DFT results

Task: estimate the HSE result for Sc2Pt3Zn (P-3m1).
Answer: formation energy -1.17 eV per atom

Task: estimate the HSE06+D3(BJ) result for Hf3Se2 (I4/mmm) (+1.5% uniaxial strain along [110], other dimensions held).
Answer: density of states within about 0.2 eV of the Fermi level 0.263 states/eV per atom, energy relative to the unstrained cell 4.555 meV/atom and uniaxial stress, positive in tension 4.775 GPa

Q: What does GGA-PBEsol give for La₆Pb₃O₂ (I4/mmm, tetragonal)?
A: The formation energy is -1.45 eV per atom.

Task: estimate the AM05 result for TaW₃ (P4/mmm, tetragonal).
Answer: density of states within about 0.2 eV of the Fermi level 0.375 states/eV per atom and mean Fermi velocity 7.792 10⁵ m/s

Q: What does LDA give for ordered Ga₀.₅Al₀.₅Sb (Pmm2, orthorhombic)?
A: The mean electron effective mass is 0.03 electron masses.

Task: estimate the PBEsol+DMFT result for VTi2SiC4 (P3m1).
Answer: largest lasting moment of a d shell in the paramagnet 0.144 μB, largest instantaneous moment of a d shell 1.657 μB and mass enhancement of the quasiparticles 1.115

Q: What does PET-OMat-S (machine-learned potential) give for HfZr₄VN₆ (P3m1, trigonal) (remark: not the ground state)?
A: The formation energy is -1.66 eV per atom.

Q: What does HISS give for ZrTaV₁₀ (C2/m, monoclinic)?
A: The density of states within about 0.4 eV of the Fermi level is 1.096 states/eV per atom.

Task: estimate the r2SCAN+D3(BJ) result for V₃Mo₂ (I4/mmm, tetragonal).
Answer: formation energy -0.11 eV per atom

Task: estimate the WC result for BeZn₃Te₄ (I4̄2m, tetragonal) (ε_biax = +2% in the (001) plane).
Answer: volume 26.7 Å³ per atom

Task: estimate the TASK result for Cu10SnGe (C2/m).
Answer: calculated band gap 0.00 eV

Task: estimate the GGA-PBEsol result for ordered Sr₀.₅Ca₀.₅Cl₂ (Cmmm, orthorhombic).
Answer: hole mass (harmonic mean over directions) 2.326 m_e

Q: What does LDA give for CuNiIn₃ (P3m1, trigonal)?
A: The density of states within about 0.2 eV of the Fermi level is 0.204 states/eV per atom.

Q: What does LDA give for Ca₂Pt₃Cu (R3̄m, rhombohedral)?
A: The density of states within about 0.4 eV of the Fermi level is 0.495 states/eV per atom.

Q: What does GFN1-xTB (tight binding) give for ordered GaP₀.₄As₀.₄Sb₀.₂ (R3m, rhombohedral)?
A: The volume is 24.3 Å³ per atom.

Task: estimate the MACE-MPA-0 (machine-learned potential) result for NbVW₂ (Fm3̄m, cubic).
Answer: bulk modulus 279 GPa